compound; space group; case; method; remark; γ_surf [J m-2]
SrLaGa3O7 (131) surface; Cmm2; -; r²SCAN; -; 1.1
CsGaP (012) surface; Immm; -; r²SCAN+rVV10; -; 0.4
AgBe16Sn15As32 (101) surface; P-4; -; r²SCAN; -; 0.8
Au7Hg (211) surface; Fm-3m; -; r²SCAN+rVV10; -; 1.2
Dy3U2Ru4; I4/mmm; (109) surface; r²SCAN; -; 1.5
LuRu3B2 (11-20) surface; P6/mmm; -; r²SCAN; -; 2.3
Fe3AlSi2 (10-10) surface; P-3m1; no spin; r²SCAN; -; 2.9
ordered Mg0.75Cd0.25S (100) surface; Cmmm; -; r²SCAN+rVV10; -; 0.6
K4SnSe4 (011) surface; Pnma; -; r²SCAN+rVV10; -; 0.3
AuGeTe (10-11) surface; P-3m1; -; r²SCAN+D4; perhaps lowered by a distortion; 0.1
SrCu4Ag; Cmmm; (010) surface; r²SCAN; -; 0.9
Rb3BAs2 (001) surface; C2/c; -; r²SCAN; -; 0.2
Sc3C2; R-3m; (0001) surface; r²SCAN+rVV10; -; 0.8
SrP; P-62m; (11-20) surface; r²SCAN; -; 0.7
CuFe8Ga7Te8O48 (10-10) surface; P312; -; r²SCAN; -; 1.2
Au2TlSb2; C2/m; (20-1) surface; r²SCAN+rVV10; -; 0.4